Task: estimate the r2SCAN+rVV10 result for the band of the rock of CH3 bonded to C (the highest in wavenumber of 5 such; 3 modes per cell) at the reacting site after the step O-H* + Hf(OiPr)4 → O-Hf(OiPr)3* + iPrOH on SiO2(101) (α-cristobalite, 4.9 single silanols/nm²) (1.6 nm² cell) (remark: not checked against measurements; the product may have lower forms).
Answer: infrared intensity (per cell, field normal to the surface) 11 km/mol